DFT results

According to DFT-PBEsol, Zn substituting for Ni (site 3 of 4) in MoNi9Al2 (P4/mmm) (1 in 36) has a substitutional energy of 0.24 eV. At the MACE-MPA-0 (machine-learned potential) level, CaPbBi2As2O12 (C2) shows a G_VRH of 39.06 GPa, a polycrystalline Young's modulus (Hill) of 102.0 GPa, a max. Γ phonon freq. (computed cell) of 603.2 1/cm, a mixing energy relative to CaBiAsO₆ and PbBiAsO₆ in the P312 structure of 8.843 meV/atom, a ν_H of 0.306 and an isotropic aggregate V_P of 4.625 km/s. At the DFT (r2SCAN) level, vanadium replacing indium in IGZO (R3m) (1 out of 4) shows a cell spin magnetic moment of 2 Bohr magnetons and a largest single-site spin moment (m_max) of 1.688 Bohr magnetons. According to DFT-PBEsol, a (101̄0) slab of C3 Nb4 V2 (~9 Å thick ({11-20} of the parent hexagonal lattice), outermost Nb replaced by Hf) has a work function φ of 3.27 eV. At the DFT-PBEsol level, Pb_Ge in Cs2 Ge1 Sb2 (C2/c) (1 out of 6) shows a calculated widest gap in the density of states around E_F of 0.266 eV and a calculated HOMO-LUMO energy gap ΔE_HL of 0.266 eV. At the hybrid DFT (HSE06) level, Ba_Sr in Au1 C1 Ir1 Sr2 (P4/mmm) (1 out of 12) shows a D(E) averaged from about 0.4 eV below to about 0.4 eV above E_F of 0.301 states/eV per atom. At the DFT-PBEsol level, a (101̄0) slab of Mo2 Zn1 (around 12 Å thick, {211} surface in the parent cubic setting, substitutional Nb on the outermost Mo sites) shows a mean distance to the closest neighbouring atom of 2.572 angstrom, a separation of the outermost nuclei along the surface normal of 9.955 angstrom and a distance from a substituted site to the nearest host atom in the film of 2.525 angstrom. According to DFT-PBEsol, Ag_Zn (site 2 of 3) in Au1 Sn3 Sr2 Zn4 (C222) (1 out of 12) has a D(E) averaged from about 0.4 eV below to about 0.4 eV above E_F of 0.332 states/eV per atom. At the DFT (r2SCAN) level, ordered Mg₀.₅Zn₂.₅Au (C2/m) (remark: doubtful: the k-mesh, or the interpolation on it, may be too coarse) shows a lattice parameter a of 10.32 angstrom. According to DFT (r2SCAN), a (001) slab of La1 Pd4 Sn6 (approximately 10 Å thick, indexed in the ordered unit cell, with Pb on the outermost Sn sites) has a D(E) averaged from about 0.2 eV below to about 0.2 eV above E_F of 0.430 states/eV per atom. According to DFT-PBEsol, Fe3CoP4 (Pm) has a lattice parameter a of 5.023 angstrom, a lattice constant b of 3.109 angstrom and a c-axis lattice parameter of 5.618 angstrom. At the N12-SX level, a (1 1 0) slab of La2 S1 Te2 (Cmc2₁) (8.7 Å thick layer) shows a calculated E_g (direct) of 1.986 eV.